crystal, symmetry, system, theory, remark, volume [Å^3/atom]
Fe6InGe, P4/mmm, -, PBEsol, -, 12.4
V2WN3, P3, +2% biaxial strain in the (0001) plane, CHGNet 0.3.0 (machine-learned potential), -, 10.1
C22H24O4, "P-1, no. 2", -, r2SCAN+rVV10, doubtful: the cell isn't fully relaxed, 9.0
Zr2GaB, "R-3m, no. 166", -, r2SCAN+rVV10, -, 17.6
CaGa2, "P6/mmm, no. 191", -, PBEsol, -, 21.4
RbMnBi, "P4/nmm, no. 129", -, rev-vdW-DF2, -, 32.2
ScSiSe3, "R-3, no. 148", +1.5% biaxial strain in the (0001) plane, rev-vdW-DF2, -, 24.8
VFeCoAg, "Pmmm, no. 47", -, PBEsol, doubtful, 12.4
HfTiZr2Te8, "C2, no. 5", -, r2SCAN+D3(BJ), -, 29.8
CoNiAl2, "Pmma, no. 51", +2% biaxial strain in the (010) plane, r2SCAN, -, 11.8
HfCu4Zn, "F-43m, no. 216", -, OFR2, -, 13.2
Co9ZnGa2, "P4/mmm, no. 123", at 12 GPa, PET-OMat-S (machine-learned potential), -, 10.9
La12PdAuIn4, "P-62m, no. 189", -, optPBE-vdW, -, 32.3
BaAlCuS3, "Cmcm, no. 63", -, r2SCAN, -, 20.1
MgCd3Te4, "I-42m, no. 121", -1.5% biaxial strain in the (110) plane, PET-OMat-S (machine-learned potential), -, 35.3
Sc2ZnSnN4, "Pm, no. 6", -, PBEsol, -, 13.8
YPd5Al4, "P4/mmm, no. 123", -1.5% uniaxial strain along [100], PBEsol, -, 15.2
TiVIr6, "P-6m2, no. 187", at 5 GPa, HSE06, -, 13.6
CoPtCuAl3, "Pmm2, no. 25", -, PET-OMat-S (machine-learned potential), -, 16.3
BeCu2PbTe4, "Fmm2, no. 42", -, PBEsol, -, 27.0
In9GaPb2, "P4/mmm, no. 123", +1.5% biaxial strain in the (010) plane, r2SCAN, -, 27.1
Ag4Ir5, "I4/mmm, no. 139", -, MACE-MPA-0 (machine-learned potential), -, 15.8
MgHg2ZnSe4, "Aem2, no. 39", -, PBEsol, -, 26.5
EuCoRh4P2, Immm, -, r2SCAN, -, 15.0
LaCuGe, "P63/mmc, no. 194", -, MACE-MPA-0 (machine-learned potential), -, 22.6
Mo2Zn2C, "P63/mmc, no. 194", -, PET-OMAD-S (machine-learned potential), -, 14.0
Ni2Ge, P63/mmc, -, PET-OMat-S (machine-learned potential), -, 11.8
Cd2Sn2STe3, "P4mm, no. 99", -, PBEsol, -, 27.5
Cu4Ni2SiGeO10, "Cm, no. 8", +2.25% uniaxial strain along [001], PBEsol, doubtful, 11.4
Fe2CoPd, Cmmm, +0.5% biaxial strain in the (001) plane, PBEsol, -, 12.2
Mg2RuH6, "Fm-3m, no. 225", -1% uniaxial strain along [111], HSE06, -, 7.9
MnCoPd2Pt8, "I4mm, no. 107", -, r2SCAN, -, 14.9